Formula & Case & Theory & Smallest bond length d(Co–Si) [angstrom] & Length of the longest cobalt–silicon bond [angstrom] & d(Co–Br_ads) [angstrom] \\
\hline
adsorbate-free CoSi$_{2}$(111) cut to expose an intact Si-Co-Si sandwich layer & surface Co atom (bonded to 7 Si, and to Br of the adsorbate; 0.5 Å below the adsorbate-free surface's top heavy atom) beside adsorbed atomic Br, at a coverage of 0.91/nm² & r2SCAN+rVV10 & 2.30 & 2.38 & 2.51 \\